crystal, space group, theory, remark, lowest optical phonon at the zone centre (negative if imaginary) [cm⁻¹], mean lattice thermal conductivity at 300 K [W/(m K)], lattice thermal conductivity across the c axis at 300 K [W/(m K)], lattice thermal conductivity along the c axis at 300 K [W/(m K)], mean lattice thermal conductivity at 300 K with a single isotope of each element [W/(m K)]
In2GaBi3, I-4m2, r2SCAN, "metallic, and in good metals electrons carry most of the heat; the lattice part leaves out scattering by electrons, so may be too high", 26.32, 5.246, 5.631, 4.477, 5.257